Task: estimate the rev-vdW-DF2 result for Sc in place of one Cu atom 3.7 Å below the Cu(110) surface.
Answer: Sc height above the topmost atoms of the clean surface -3.65 angstrom, Δr(Sc) relative to the lattice site 0.09 angstrom, shortest d(Sc–Cu) 2.60 angstrom, net charge on scandium (Bader partitioning) 1.39 e and largest shift in a host atom's position 0.19 angstrom